First-principles data

Zn2Fe7O12 [I41/amd]; r2SCAN+U; mean Bader charge (Zn) 1.34 e; mean Bader charge (Fe) 1.85 e; mean Bader charge (O) -1.30 e
Y6Si2SbTe3 [C2/m]; r2SCAN+rVV10; electrons per atom (filled shells, Sb 5p) 3.9; band centre from the Fermi level (filled shells, Sb 5p) -2.73 eV; electrons per atom (filled shells, Te 5s) 1.7; band centre from the Fermi level (filled shells, Te 5s) -12.19 eV; electrons per atom (filled shells, Te 5p) 4.6; band centre from the Fermi level (filled shells, Te 5p) -3.84 eV
MgTi3Ni4 [R-3m]; r2SCAN meta-GGA; bulk modulus 144 GPa
Fe2CoB2 [Immm]; r2SCAN meta-GGA; mean Bader charge (Fe) 0.60 e; mean Bader charge (Co) -0.14 e; mean Bader charge (B) -0.53 e
scheelite-type CsTcO4 [I41/a]; r2SCAN shifted to the HSE06 gap; refractive index at long wavelengths 1.84; electronic permittivity 3.37; refractive index at 589 nm 1.89; birefringence at long wavelengths 0.009; birefringence at 589 nm 0.009; Abbe number 24
PdAuAl2 [P4/mmm]; r2SCAN meta-GGA; electrons per atom (filled shells, Pd 4d) 9.4; band centre from the Fermi level (filled shells, Pd 4d) -4.34 eV; electrons per atom (filled shells, Au 5d) 9.6; band centre from the Fermi level (filled shells, Au 5d) -6.09 eV; electrons per atom (filled shells, Al 3p) 2.3; band centre from the Fermi level (filled shells, Al 3p) -4.79 eV
K2Zn3RhF12 [C2/m]; r2SCAN meta-GGA; mean Bader charge (K) 0.93 e; mean Bader charge (Zn) 1.54 e; mean Bader charge (Rh) 1.99 e; mean Bader charge (F) -0.71 e
NbFeRh2 [P4/mmm]; r2SCAN meta-GGA; states at the Fermi level per eV per atom of its element (Nb 4d) 0.40; states at the Fermi level per eV per atom of its element (Fe 3d) 0.76; states at the Fermi level per eV per atom of its element (Rh 4d) 0.27